Simulation summary

Formula	Symmetry	Case	Method	Lowest optical phonon at the zone centre (negative if imaginary) [cm⁻¹]
hcp Y	-	+1.5% uniaxial strain along [11-20]	LDA	87.43
PbHfN2	P3m1	-	PET-MAD-S 1.6+D3(BJ) (machine-learned potential)	58.61